Relaxed structures from a DFT study of Sn on In's site next to interstitial O in In2O3 (Ia-3); on the In site with 6 O at a mean 2.19 Å

They can include metastable forms, forms that only their symmetry keeps from distorting, and reference structures, such as a clean host or a free molecule. Many lattices were held, and may come from another functional. Learned potentials proposed many of the starting structures, and made any amorphous part.

A supercell with the defect (63 In, 97 O and 1 Sn atoms, net moment 1 μB), relaxed in HSE06:
161
Lattice="0 -10.157 -10.157 0 -10.157 10.157 -10.157 0 10.157" pbc="T T T"
In -2.195 -10.159 -7.616
In -0.005 -7.612 -7.267
O -0.971 -11.575 -6.411
O -1.436 -8.81 -6.046
In -2.546 -12.331 -5.078
In -5.077 -10.154 -5.076
In -0.013 -10.149 -5.076
O -1.419 -13.829 -4.113
O -3.652 -8.807 -4.105
O -4.109 -11.571 -3.733
O -0.973 -6.495 -3.733
O -1.345 -11.098 -3.645
In -0.003 -12.684 -2.887
In -2.172 -15.226 -2.547
In -2.884 -10.149 -2.534
In -2.197 -5.081 -2.537
In -5.07 -12.698 -2.201
In -0.01 -7.617 -2.19
O -3.72 -14.27 -1.431
O -6.418 -11.129 -1.426
O -1.349 -9.185 -1.402
O -0.963 -13.826 -1.338
O -4.105 -8.734 -1.337
O -0.97 -3.663 -1.337
O -1.385 -16.634 -0.97
O -3.655 -11.505 -0.968
O -1.426 -6.424 -0.969
In -0.002 -15.246 0.01
In -2.533 -13.042 0
In -7.602 -12.373 -0.005
In -5.076 -10.156 -0.005
In -0.008 -10.154 0.012
In -2.543 -7.963 0.012
In -5.078 -5.078 0.003
In 0.001 -5.092 0.003
In -2.535 -2.88 -0.004
In -10.109 -10.194 0.063
O -3.646 -16.603 0.944
O -6.518 -8.816 0.941
O -1.428 -11.502 0.99
O -3.663 -6.423 0.972
O -1.426 -1.384 1.018
O -4.105 -13.834 1.333
O -6.046 -11.58 1.334
O -4.103 -3.65 1.338
O -0.952 -18.902 1.373
O -1.344 -14.266 1.425
O -8.799 -11.159 1.44
O -3.747 -9.188 1.433
O -0.98 -8.736 1.36
O -6.425 -6.049 1.418
O -1.343 -4.133 1.421
In -0.006 -12.686 2.213
In -5.081 -7.609 2.2
In -0.015 -2.559 2.202
In -2.883 -15.248 2.528
In -7.285 -10.146 2.522
In -2.202 -10.15 2.558
In -2.882 -5.094 2.55
In -5.079 -12.71 2.862
In -5.081 -2.542 2.885
O -4.107 -16.661 3.717
O -1.347 -16.202 3.658
O -6.415 -14.263 3.65
O -9.161 -13.79 3.718
O -3.747 -11.151 3.654
O -8.829 -9.187 3.653
O -6.092 -8.725 3.702
O -4.095 -6.51 3.749
O -1.337 -6.057 3.654
O -6.426 -4.104 3.658
O -3.744 -0.962 3.653
O -0.971 -11.555 3.766
O -3.655 -13.899 4.102
O -6.515 -11.506 4.082
O -1.429 -8.807 4.126
O -8.745 -6.414 4.108
O -3.659 -3.73 4.106
In -10.142 -15.165 5.026
In -5.144 -10.166 5.029
In -2.539 -17.427 5.079
In -5.073 -15.24 5.065
In -0.003 -15.232 5.082
In -7.61 -13.028 5.08
In -2.538 -12.37 5.06
In -0.039 -10.1 5.147
In -7.647 -7.96 5.075
In -5.066 -5.085 5.069
In -7.628 -2.872 5.083
In -2.491 -7.293 5.167
O -6.489 -16.567 6.043
O -1.422 -13.9 6.049
O -8.738 -11.488 6.045
O -3.802 -8.85 5.958
O -6.507 -6.417 6.032
O -6.017 -13.792 6.408
O -9.215 -8.726 6.422
O -0.879 -6.306 6.383
O -6.045 -3.659 6.416
O -6.393 -19.345 6.505
O -3.735 -16.201 6.494
O -8.785 -14.231 6.492
O -4.101 -11.506 6.453
O -1.424 -11.188 6.548
O -6.481 -9.195 6.479
O -3.717 -6.069 6.507
O -8.811 -4.1 6.501
O -1.63 -8.579 7.165
In -5.113 -7.626 7.228
In -5.073 -17.773 7.274
In -0.003 -12.704 7.294
Sn -2.915 -10.119 7.55
In -7.258 -15.219 7.606
In -7.986 -10.156 7.62
In -7.271 -5.08 7.609
In -10.101 -17.69 7.871
In -5.085 -12.697 7.967
O -8.788 -16.174 8.738
O -3.734 -14.261 8.737
O -6.434 -11.133 8.735
O -4.126 -8.815 8.713
O -8.81 -6.05 8.727
O -6.047 -16.654 8.808
O -9.199 -11.577 8.819
O -6.041 -6.52 8.798
O -9.161 -1.432 8.824
O -1.575 -9.589 9.046
O -3.646 -11.49 9.11
O -8.815 -18.951 9.164
O -6.498 -13.889 9.185
O -8.745 -8.816 9.19
O -6.484 -3.748 9.178
In -7.63 -17.427 10.147
In -5.087 -10.175 10.145
In -7.617 -7.279 10.146
In -5.062 -5.097 10.133
In -7.628 -12.355 10.158
In -2.525 -7.993 10.153
O -8.741 -13.889 11.135
O -6.497 -8.821 11.115
O -8.731 -3.746 11.121
O -9.182 -16.655 11.503
O -6.052 -11.582 11.499
O -3.74 -9.201 11.548
O -9.178 -6.511 11.487
O -8.818 -11.128 11.579
O -6.407 -6.055 11.559
In -5.074 -7.628 12.334
In -7.962 -15.23 12.696
In -7.286 -10.156 12.699
In -7.943 -5.083 12.677
In -10.152 -7.609 13.046
O -8.825 -9.181 13.812
O -9.191 -13.807 13.898
O -6.041 -8.739 13.878
O -8.71 -6.4 14.238
O -6.509 -11.496 14.271
In -7.591 -7.947 15.205
O -8.781 -11.487 16.219
O -9.086 -8.703 16.551
In -7.954 -10.148 17.773
